Simulation summary

rev-vdW-DF2//r2SCAN+rVV10 predicts that the reaction AlCl3 → AlCl2* + Cl* on clean (110) surface of tungsten (1.13 nm² cell) (remark: not checked against measurements) has a reaction energy before product desorption, relative to the separated reactants, with the surface annealed of -2.81 eV. PBEsol on HSE06 geometries predicts that a defect pair of As incorporated on the Si sublattice and C incorporated on the Si sublattice (As_Si–C_Si) in α-quartz SiO2 (charge 0, spin 1/2, about C1 symmetry, nucleus: C with 4 O at 1.38 to 1.40 Å, part of the defect, 2.95 Å from the atom with the most spin) (remark: this charge is never the stable one) has an A_iso(¹³C) of -9.04 MHz, a ¹³C anisotropic hyperfine parameter b (A∥ = a + 2b) of 1.78 MHz and a net spin within the atom's Voronoi cell of 0.001 electrons. harmonic transition-state theory on rev-vdW-DF2 gives H abstraction from SiH2N(C(CH3)(NCH3))(CH3)* by the Si-terminated RhSi(011) surface (MnP-type, b < a < c) to give SiHN(C(CH3)(NCH3))(CH3)* and H* (remark: this method missed its lab check on barriers) a log10 of the forward rate constant in s⁻¹ at 200 °C of 10.6, a log10 of the forward rate constant in s⁻¹ at 300 °C of 11.0, a log10 of the forward rate constant in s⁻¹ at 400 °C of 11.4 and a base-10 logarithm of the per-site reverse rate constant in s⁻¹ at 300 °C and unit coverages of 9.9. r2SCAN gives an O vacancy in an m-HfO2(001) stack contacted on both sides by TaN(001) electrodes (7.6 Å from the electrode's outer plane at interface 1, in the monoclinic HfO2, at a site bonded to 3 Hf, 7.5×10¹³ per cm²) (remark: one site in one model; unstable Bader basins) a defect-induced gain in Bader electrons of the electrode of 0.00. HSE06 (relaxed in HSE06) gives interstitial F in amorphous In-Ga-Zn oxide (In:Ga:Zn = 1:3:6) (at a site where it rests at charge -1 as a fluoride ion, with F bonded to In at 2.11 Å, Zn at 2.16 Å, Zn at 2.26 Å, Fermi level at the conduction band minimum, against ½F2) (remark: a learned potential made the glass; not checked against measurements; one site in one model) a formation energy of the defect in the -1 charge state of -3.29 eV. LDA on r2SCAN+rVV10 geometries gives a short-circuited Rh(111)/Hf0.5Zr0.5O2(111)/Rh(111) capacitor with the film in the ferroelectric Pca2_1 phase (8 cation planes thick, ordered alloy, fcc Rh strained to fit the film, abrupt single-domain model, polarization counted from cubic fluorite) (remark: the same calculation in r2SCAN+rVV10 missed its lab check; includes any change in the interface's bonding) an n-type SBH difference between polarization states (away from minus toward the electrode) of -0.09 eV. detailed balance with unit sticking on rev-vdW-DF2 gives atomic Cl adsorbed on Si-terminated C49-TiSi2(021) (axes a < c < b) (remark: this method missed its lab check on binding energies) a log10(k_des/s⁻¹) at 200 °C of -25.3, a log10(k_des/s⁻¹) at 300 °C of -18.3 and a log10(k_des/s⁻¹) at 400 °C of -13.5. r2SCAN gives an O atom (bonded to 3 Zn; 2.62 Å from the defect) at an O vacancy holding one H (charge +1; as H on metal; the missing O was bonded to 2 In and 2 Zn; nearest metals Zn at 2.0 Å, In at 2.2 Å, Zn at 2.2 Å, In at 2.3 Å and Ga at 3.7 Å) in amorphous oxide with a metal composition of In:Ga:Zn = 5:1:6 (remark: not checked against measurements; a learned potential made the glass; without the cell's charged background, about 0.2 eV higher per unit of positive charge; with the core hole its sign may differ) an initial-state ΔBE(O 1s) vs. the O mean in the defect-free film of -0.54 eV and an initial-state contribution to the O 1s binding energy shift, referenced to the same atom with no defect present of 0.17 eV. ωB97M-V//r2SCAN+rVV10 gives the reaction N-H* + Hf(OtBu)4 → N-Hf(OtBu)3* + tBuOH (Hf(OtBu)4 = tetrakis(tert-butoxo)hafnium) at a full inhibitor layer of butanal (bound by butanal → C4H8O*; 0.9 per nm²) on a-Si3N4 with 4.3 NH2/nm² and 4.3 NH/nm² (1.16 nm² cell) (remark: not checked against measurements; its edge-sharing tetrahedra may be unusually reactive; one patch of a glass that a learned potential made; the slab has a lower form) an E(adsorbed products) − E(separated reactants) of -1.59 eV. transition-state theory on PBEsol with r2SCAN+rVV10's prefactor predicts that O_1 on Cu(111) (remark: the same calculation in r2SCAN+rVV10 missed its lab check on barriers) has a hopping rate per path in the easiest direction at 25 °C of 1.6e+06 s⁻¹, a hopping rate per path in the easiest direction at 100 °C of 3.7e+07 s⁻¹, a hopping rate per path in the easiest direction at 250 °C of 1.3e+09 s⁻¹ and a hopping rate per path in the easiest direction at 400 °C of 9.2e+09 s⁻¹. ωB97M(2)//ωB97M-V gives the gas-phase reaction Ni(dmap)2 + NH3 → Ni(NH2)(dmap) + Hdmap (dmap: 1-dimethylamino-2-propoxo) (remark: not checked against measurements; the saddle lies below the separated products; far from the other functionals; a ground state's spin is unsure; the products need a change of spin; the barrier from the reactants' complex may be much higher) a ΔH^‡ at 298 K for one step, referenced to isolated reactants of 106.6 kJ/mol. binary-encounter-Bethe (BEB) theory on Hartree-Fock orbitals with an ωB97M-V threshold gives gaseous GeMe3(OSiH3) (name: trimethyl(siloxy)germane) (remark: not checked against measurements) a peak electron-impact total ionization cross section (TICS) of 17.0 Å² and an electron energy at which the ionization cross section peaks of 73 eV.